DFT-r2SCAN run on FeCuAl2 [P4/mmm, No. 123] finished: E_form = -0.25 eV per atom
r2SCAN+rVV10 run on Y2ScNi2Bi5 [P21/m, No. 11] finished: V/N = 25.6 Å3/atom
DFT-PBEsol run on (114) MnTh2N4 surface [I4/mmm, No. 139] finished: surface energy γ = 1.56 J/m2
r2SCAN+rVV10 run on Bi2IrTe5 [R-3m, No. 166] finished: E_form = -0.23 eV per atom